formula & space group & theory & remark & DFT-r2SCAN reaction barrier for N$_2$ dissociation starting from the free molecule and clean surface [eV] \\
\hline
TaWB$_2$(112) & C2/m & DFT-r2SCAN & on (112), next to Ta & 0.50 \\